First-principles data

monoclinic La$_{5}$Si$_{2}$O$_{12}$ (C2/m) was studied in DFT-HSE06, where its ΔE$_{f}$ equals -3.13 eV atom⁻¹. cubic CsKGeCl$_{6}$ (F$\bar{4}$3m) was studied in DFT-PBEsol, where its relative permittivity ε$_{r}$ (electronic contribution, averaged over directions) equals 3.018, its direction-averaged n(0) equals 1.737 and its birefringence (n$_{e}$ − n$_{o}$) equals 0.000. orthorhombic WRu$_{2}$Cu (Cmcm) was studied in DFT-r2SCAN, where its ΔE$_{f}$ equals 0.09 eV atom⁻¹. marcasite-type FeSe$_{2}$ (Pnnm) was studied in DFT-HSE06, where its calculated minimum vertical band gap equals 2.225 eV. monoclinic Sr$_{2}$ZnPBi (P2$_{1}$/m) was studied in DFT-PBEsol, where its G$_{H}$ equals 19.36 GPa, its isotropic Young's modulus in the Voigt–Reuss–Hill (VRH) scheme equals 48.91 GPa, its isotropic Poisson ratio (VRH) equals 0.263, its aggregate compressional wave velocity V$_{P}$ equals 3.362 km/s and its speed of sound (shear waves, polycrystal) equals 1.906 km/s. trigonal LiLuTe$_{2}$ (P3m1) was studied in PET-OMat-S (machine-learned potential) (remark: without LO-TO splitting), where its highest-frequency Γ mode without LO–TO splitting equals 310 1/cm. Within EAM (force field), hexagonal Ta$_{4}$Pt$_{3}$ (P6/mmm) is found to have a c$_{44}$ of 33.61 GPa, an isotropic Poisson ratio (VRH) of 0.377, an aggregate compressional wave velocity V$_{P}$ of 3.729 km/s, a speed of sound (shear waves, polycrystal) of 1.656 km/s and a θ$_{D}$ from elastic constants of 214.7 K. Within DFT-PBEsol, tetragonal ZrMo$_{2}$N (P4/nmm) is found to have an atomic volume of 13.7 Å3/atom. trigonal ordered In$_{0.5}$Ga$_{0.5}$Se$_{0.5}$Te$_{0.5}$ (P3m1) (under biaxial strain of -1.5% in the (0001) plane, other dimensions fixed) was studied in r2SCAN+D3(BJ), where its E$_{strain}$ equals 4.034 meV atom⁻¹ and its avg. in-plane stress (+ = tension) equals -1.480 GPa. Within DFT-PBEsol, rhombohedral ScCuO$_{2}$ (remark: without LO-TO splitting) is found to have a highest-frequency Γ mode without LO–TO splitting of 693 1/cm. Within N12, orthorhombic ordered Cs$_{0.5}$Rb$_{1.5}$Te$_{0.25}$Se$_{0.75}$ (Fmm2) is found to have an aggregate compressional wave velocity V$_{P}$ of 2.437 km/s, a speed of sound (shear waves, polycrystal) of 1.296 km/s and a θ$_{D}$ from elastic constants of 119.3 K. Within DFT (LDA), tetragonal FeRhSi$_{2}$ (P4/mmm) is found to have an average DOS within approximately ±0.2 eV of the Fermi level of 0.708 states/eV per atom, an average v$_{F}$ of 3.027 10⁵ m/s, a spin polarization near the Fermi level of 58.19 % and a largest local spin magnetic moment μ$_{spin}$ of 0.721 Bohr magnetons. Within DFT-PBEsol, hexagonal RbIn$_{2}$TlSe$_{4}$ (P$\bar{6}$m2) ((10$\bar{1}$0) biaxial strain, ε = -1%) is found to have an E$_{strain}$ of 1.238 meV atom⁻¹ and an avg. in-plane stress (+ = tension) of -0.739 GPa. Within DFT (LDA), RbZnSb (F-43m) is found to have a min. optical phonon freq. at Γ (imag. as negative) of 113.9 1/cm. Within DFT-PBEsol, AuPdCuSn (I-4m2) is found to have an average DOS within approximately ±0.2 eV of the Fermi level of 0.424 states/eV per atom, an average v$_{F}$ of 7.961 10⁵ m/s, a G$_{H}$ of 25.25 GPa, an isotropic Young's modulus in the Voigt–Reuss–Hill (VRH) scheme of 71.70 GPa, a c$_{11}$ of 170.4 GPa and a c$_{12}$ of 131.4 GPa. rhombohedral ordered PbS$_{0.25}$Se$_{0.5}$Te$_{0.25}$ (R3m) (P = 6 GPa) was studied in PBE0, where its calculated VBM–CBM gap equals 1.05 eV.